{"compound": "SnGe₂Si₃N₈", "space_group": "Imm2", "system": "neutral Si-site vacancy (4-fold site), 28-atom cell", "method": "r2SCAN meta-GGA", "remark": "doubtful: the cell, or its vacuum, may be too small for this result", "average outward relaxation of the first-neighbor shell around the defect [angstrom]": 0.418, "max. displacement of host atoms [angstrom]": 0.506}
{"compound": "La5Cu4P4O4Cl2", "space_group": "I4/mmm", "system": "neutral Cl-on-Cu antisite, 38-atom cell", "method": "r2SCAN meta-GGA", "remark": "doubtful: the cell, or its vacuum, may be too small for this result", "average outward relaxation of the first-neighbor shell around the defect [angstrom]": 0.425, "max. displacement of host atoms [angstrom]": 0.854}
{"compound": "ScIrAu₂", "space_group": "P4/mmm", "system": "neutral Sc-site vacancy, 32-atom cell", "method": "r2SCAN meta-GGA", "average outward relaxation of the first-neighbor shell around the defect [angstrom]": -0.043, "max. displacement of host atoms [angstrom]": 0.090}
{"compound": "In₂Ga₃Al₂Sb₇", "space_group": "Imm2", "system": "neutral Ga-site vacancy (site 3 of 3), 28-atom cell", "method": "r2SCAN meta-GGA", "average outward relaxation of the first-neighbor shell around the defect [angstrom]": -0.187, "max. displacement of host atoms [angstrom]": 0.253}
{"compound": "W₃MoS₅Te₃", "space_group": "P3m1", "system": "neutral Mo on the W site (site 2 of 3), 36-atom cell", "method": "rVV10", "average outward relaxation of the first-neighbor shell around the defect [angstrom]": 0.006, "max. displacement of host atoms [angstrom]": 0.012}
{"compound": "AgRhF₅", "space_group": "C2/c", "system": "neutral Rh-site vacancy, 28-atom cell", "method": "r2SCAN meta-GGA", "average outward relaxation of the first-neighbor shell around the defect [angstrom]": 0.318, "max. displacement of host atoms [angstrom]": 0.720}
{"compound": "In₅GaP₄Sb₂", "space_group": "C222", "system": "neutral In on the P site, 24-atom cell", "method": "r2SCAN meta-GGA", "average outward relaxation of the first-neighbor shell around the defect [angstrom]": 0.166, "max. displacement of host atoms [angstrom]": 0.237}
{"compound": "Sc₆AlN₇", "space_group": "R-3", "system": "neutral Sc-site vacancy, 28-atom cell", "method": "r2SCAN meta-GGA", "average outward relaxation of the first-neighbor shell around the defect [angstrom]": 0.142, "max. displacement of host atoms [angstrom]": 0.212}
{"compound": "PbNbO₃", "space_group": "Pm-3m", "system": "neutral Pb-site vacancy, 40-atom cell", "method": "r2SCAN meta-GGA", "average outward relaxation of the first-neighbor shell around the defect [angstrom]": 0.057, "max. displacement of host atoms [angstrom]": 0.057}
{"compound": "ordered Sn₀.₅Ge₀.₅", "space_group": "P-1", "system": "neutral Sn-site vacancy (site 2 of 3), 24-atom cell", "method": "r2SCAN meta-GGA", "average outward relaxation of the first-neighbor shell around the defect [angstrom]": -0.067, "max. displacement of host atoms [angstrom]": 0.663}
{"compound": "Mg2CdZn2Se5", "space_group": "I-4m2", "system": "neutral Mg vacancy, 30-atom cell", "method": "r2SCAN meta-GGA", "average outward relaxation of the first-neighbor shell around the defect [angstrom]": -0.046, "max. displacement of host atoms [angstrom]": 0.078}
{"compound": "CaMgAl", "space_group": "C2/m", "system": "neutral Al-site vacancy, 36-atom cell", "method": "r2SCAN meta-GGA", "average outward relaxation of the first-neighbor shell around the defect [angstrom]": 0.031, "max. displacement of host atoms [angstrom]": 0.118}